Computed values

Crystal; Space group; Case; Functional; Calculated energy band gap [eV]
monoclinic Al2 As5 Ga1 In2(0 1 0) slab; Cm; slab thickness = 8.4 Å; PBEsol; 1.16